DFT results

According to GW (G0W0@PBE), wurtzite magnesium selenide (-1.5% strain applied along the [1-100] axis) has a computed band gap of 4.19 eV. Experimentally, unstrained MgSe (zinc blende, F-43m) has a band gap of 4.05 eV (300 K).
At the GGA-PBEsol level, Sn4Hg2S3Te3 (Pm) shows a density of 6.555 g/cm³, a mean distance to the nearest neighbour of 2.701 Å, a lattice constant a of 7.489 Å, a lattice constant b of 4.332 Å, a lattice constant c of 10.86 Å and a β of the conventional cell of 103.0 °.
At the GGA-PBEsol level, Y2GaAlN4 (C2/m) (-1% uniaxial strain along [010]) shows an electron effective mass of 0.35 electron masses.
According to HSE, LiAgTlAlS4 (I-4) has a formation energy of -0.80 eV per atom.
According to mBJ, Mg3WN4 (C2/m) has a hole mass (harmonic mean over directions) of 0.938 m_e.
According to HSE, Hf3NbCN3 (Amm2) (-1% isotropic strain within the (001) plane) has a density of states within about 0.2 eV of the Fermi level of 0.244 states/eV per atom, an energy relative to the unstrained cell of 5.076 meV/atom and a mean in-plane stress, positive in tension of -7.305 GPa.
According to r²SCAN, SrMnAs (P4/nmm) (4.5 GPa) (remark: doubtful: the cell isn't fully relaxed) has a magnetic moment of 0.95 μB per atom.
At the GGA-PBEsol level, MnV5Cr2 (I4/mmm) shows a volume of 12.0 Å³ per atom.
According to GGA-PBEsol, CsTcF6 (R-3m) (-1.5% biaxial strain in the (0001) plane) (remark: doubtful: the average over energy may be far from the value at the Fermi level itself, and can even change the other way) has a density of states within about 0.2 eV of the Fermi level of 1.892 states/eV per atom.
At the GGA-PBEsol level, LaCuAg3Si2 (Amm2) (-3% biaxial strain in the (001) plane) (remark: doubtful) shows an energy relative to the unstrained cell of 13.00 meV/atom.
According to AM05, RbRuF6 (R-3m) has a magnetic moment of 0.38 μB per atom.
At the HSE level, Fe5Pt4Ni (Pmmm) (+3.6% isotropic strain within the (001) plane) shows a magnetic moment of 1.88 μB per atom.
According to SevenNet-l3i5 (machine-learned potential), Sn2Ge2Si3 (R3m) (+1.6% isotropic strain within the (0001) plane) has an energy relative to the unstrained cell of 4.513 meV/atom and a mean in-plane stress, positive in tension of 1.746 GPa.
According to r2SCAN+rVV10, C10H4N4S4 (P2_1/c) has an electron effective mass of 2.92 electron masses.
According to GGA-PBEsol, Sc3Co2Zn (P4/mmm) has an elastic constant C13 of 79.94 GPa, an elastic constant C33 of 156.6 GPa, an elastic constant C44 of 54.80 GPa, a Poisson's ratio (Hill average) of 0.292, a longitudinal speed of sound in a polycrystal of 5.563 km/s and a transverse speed of sound in a polycrystal of 3.017 km/s.
At the HSE level, In3Ga4AlP8 (Pm) shows a computed band gap of 1.70 eV.